Simulation summary

crystal	space group	system	functional	remark	top optical phonon [cm-1]
ordered Cd0.5Hg0.5S0.5Se0.5	#156	-3% biaxial (0001) strain at constant perpendicular cell length	optB88-vdW	without LO-TO splitting	266
ordered In0.75Ga0.25S	#156	-	PET-OMat-S+D3(BJ) (machine-learned potential)	without LO-TO splitting	306